crystal  space group  system  theory  result
SrZnOTe  P6₃mc, No. 186  -  MS0  calculated band gap 2.30 eV
Cd₄Zn₃S₆Se  R3m, No. 160  +0.5% (0001) biaxial strain  Stillinger-Weber (force field)  energy relative to the unstrained cell 0.523 meV/atom; mean in-plane stress, positive in tension 0.725 GPa